First-principles data

| Compound | Symmetry | System | Method | Remark | Highest zone-center phonon frequency [cm-1] |
|---|---|---|---|---|---|
| In7AlN4P4 | P3m1 | - | PET-OMat-S (machine-learned potential) | without LO-TO splitting | 527 |
| Rb2PtSe2 | Immm | biaxially strained by +3.6% in the (100) plane, cell otherwise fixed | PET-OMat-S (machine-learned potential) | without LO-TO splitting | 197 |
| NaRbTa2S4 | P-3m1 | - | PBEsol | without LO-TO splitting | 386 |
| ordered Zn0.5Hg0.5S | Pmn21 | +0.75% (001) biaxial strain | HSE06 | without LO-TO splitting | 324 |
| HgPb3Se3Te | R3m | - | LDA | without LO-TO splitting | 181 |
| C54 TiGe2 | - | +0.5% (001) biaxial strain | r2SCAN | without LO-TO splitting | 313 |
| Cs2CaH4 | I4/mmm | - | r2SCAN | without LO-TO splitting | 1038 |
| Ca3Sb2S4Te2 | R-3m | -0.75% (0001) biaxial strain | HSE06+D3(BJ) | without LO-TO splitting | 337 |
| BiInSb2S6 | Cm | - | r2SCAN+D3(BJ) | without LO-TO splitting | 302 |
| Zn3InAlS6 | R3m | keeping the Zn3GaAlS6 lattice | PET-OMAD-S+D3(BJ) (machine-learned potential) | without LO-TO splitting | 451 |
| InGa3N3As | Cm | - | SevenNet-l3i5 (machine-learned potential) | without LO-TO splitting | 463 |
| Rb2Ca2H4ClF | I4/mmm | - | rVV10 | without LO-TO splitting | 1246 |